PrPtSi (space group P63/mmc) by DFT (PBE) → density 9.15 g/cm³, energy above competing phases 29 meV/atom, states at Fermi level 0.79 per eV per atom
orthorhombic Cr2MoSi6 (space group C222) by r2SCAN meta-GGA → volume 12.2 Å³ per atom